Computed values

When a neutral vacancy (site 2 of 2) in graphite (carbon) in No. 194 (48-atom simulation cell, with respect to the elemental phases) is calculated with rev-vdW-DF2, the formation enthalpy is 7.97 eV.
We ran PBE on InGa2PAs2 in I-4m2 and found that its me* is 0.03 m_e.